Simulation summary

GaAuMg (space group F$\bar{4}$3m, no. 216); DFT (r2SCAN); Au 5d partial density of states at the Fermi level per eV per Au atom: 0.078; Ga 4s partial density of states at the Fermi level per eV per Ga atom: 0.073; Ga 4p partial density of states at the Fermi level per eV per Ga atom: 0.72
AgSb$_{2}$ (space group P$\bar{3}$m1, no. 164); r2SCAN+rVV10; Ag 4d partial density of states at the Fermi level per eV per Ag atom: 0.047; Sb 5s partial density of states at the Fermi level per eV per Sb atom: 0.046; Sb 5p partial density of states at the Fermi level per eV per Sb atom: 0.42